First-principles data

Within r²SCAN+rVV10, the MoB₂(10-11)/Zn₃Mo₂O₉(001) interface (remark: this method failed a lab check: work of separation) is found to have a W_sep of 1.81 J/m2.
Within r²SCAN+rVV10, the Al(100)/LiOH(001) interface is found to have a minimum interfacial distance of 2.60 Å and a potential step due to the interface dipole of 0.558 eV.
a film of Ni(001) on In₂O₃(11−20) (corundum structure) was studied in r²SCAN+rVV10 with HSE06 band edges, where its barrier height ΦBn equals -0.553 eV.
Within r²SCAN+rVV10, the Ti(10-10)/Lu₂SiO₅(20-1) interface is found to have a minimum interfacial distance of 1.93 Å and a potential step due to the interface dipole of 1.21 eV.
the In(101)/Pt₃Te₄(0001) interface was studied in r²SCAN+rVV10, where its W_sep equals 0.781 J/m2, its minimum interfacial distance equals 3.04 Å and its contact potential difference V_CPD equals -0.780 eV.
F-43m InSb(110) on I-42d CuGaS2(110) was studied in r²SCAN+rVV10, where its W_sep equals 0.351 J/m2, its minimum interfacial distance equals 2.59 Å and its potential step due to the interface dipole equals -0.705 eV.
AgMg(110) on ZrO2(101) (tetragonal zirconia structure) was studied in r²SCAN+rVV10, where its interfacial spacing d equals 1.97 Å.
Within r²SCAN+rVV10, Fm-3m TiN(100) on I4/mmm Ba2ZnN2(001), fit 2 is found to have a minimum interfacial distance of 1.83 Å and a potential step due to the interface dipole of 1.48 eV.
Within r²SCAN+rVV10 with HSE06 band edges, the Sr₂Ta₂O₇(010)/VFeSb(110) heterojunction is found to have a valence band offset ΔEv (positive if lower in VFeSb) of -3.56 eV and a conduction band offset ΔEc (positive if lower in VFeSb) of -0.652 eV.
Within r²SCAN+rVV10, the Na₃As(0001)/cubic CdS(111)A interface is found to have a W_sep of 1.07 J/m2, a minimum interfacial distance of 2.67 Å and a potential step due to the interface dipole of -2.01 eV.
the MgV₂O₆(001)/WSe₂(0001) interface was studied in r²SCAN+rVV10, where its W_sep equals 0.240 J/m2, its minimum interfacial distance equals 3.13 Å and its potential step due to the interface dipole equals -0.0218 eV.
Within r²SCAN+rVV10, the Al(100)/LaMg(100) interface, fit 3 is found to have a W_sep of 2.02 J/m2, a minimum interfacial distance of 3.10 Å and a contact potential difference V_CPD of 1.84 eV.
Within r²SCAN+rVV10, the MgO(100)/SrTiO₃(100) interface is found to have a W_sep of 1.06 J/m2, a minimum interfacial distance of 2.06 Å and a potential step due to the interface dipole of -1.02 eV.
KTaO3/KTa0.25Nb0.75O3 on KTa0.25Nb0.75O3(001) was studied in a dielectric-dependent hybrid+SOC, where its valence band offset ΔEv (positive if lower in KTa₀.₂₅Nb₀.₇₅O₃) equals -0.157 eV, its calculated band gap of KTaO₃ equals 3.77 eV and its calculated band gap of KTa₀.₂₅Nb₀.₇₅O₃ equals 3.02 eV.
Within r²SCAN+rVV10, I4/mmm NbGa3(001) on Fm-3m GeTe(100) (remark: this method failed a lab check: work of separation) is found to have a W_sep of 1.33 J/m2.
the Cu₃TaS₄(110)/Si(110) heterojunction, fit 2 was studied in r²SCAN+rVV10 with HSE06 band edges, where its valence band offset ΔEv (positive if lower in Si) equals -0.774 eV and its conduction band offset ΔEc (positive if lower in Si) equals 0.957 eV.